[r²SCAN] cesium magnesium hydride (CsMgH₃) [R3̄m, #166], temperature: 300: lattice thermal conductivity in its best direction at 300 K by the Boltzmann equation in r2SCAN = 4.67 W/(m K), mean lattice thermal conductivity with one isotope of each element at 300 K by the Boltzmann equation in r2SCAN = 4.72 W/(m K), share of the heat-carrying phonons' scattering that is by four-phonon collisions at 300 K by the Boltzmann equation in r2SCAN = 9.0 %, free path beyond which half of the heat is carried at 300 K by the Boltzmann equation in r2SCAN = 81.9 nm, lattice thermal conductivity along a at 300 K by the Boltzmann equation in r2SCAN = 4.67 W/(m K), lattice thermal conductivity along b at 300 K by the Boltzmann equation in r2SCAN = 4.67 W/(m K)
[Boltzmann equation in PET-MAD, on a structure that the potential relaxed and DFT didn't] NaAlC2N4 [Pbcn], temperature: 300: share of the lattice thermal conductivity that is tunnelling between modes at 300 K by the Boltzmann equation in a learned potential = 11.97 %, share of the heat-carrying phonons' scattering that is by four-phonon collisions at 300 K by the Boltzmann equation in a learned potential = 16.2 %, free path beyond which half of the heat is carried at 300 K by the Boltzmann equation in a learned potential = 17.2 nm, lattice thermal conductivity along a at 300 K by the Boltzmann equation in a learned potential = 5.18 W/(m K), lattice thermal conductivity along b at 300 K by the Boltzmann equation in a learned potential = 5.58 W/(m K), lattice thermal conductivity along c at 300 K by the Boltzmann equation in a learned potential = 6.58 W/(m K)
[r²SCAN] Sc-Tc-Ni compound Sc₂Tc₃Ni [R3̄m, #166]: shear modulus = 63 GPa, Young's modulus = 169 GPa
[r²SCAN] barium tin oxide (Ba₂Sn₃O₈) [C2/m, #12], (110) surface plane: surface energy = 0.86 J/m2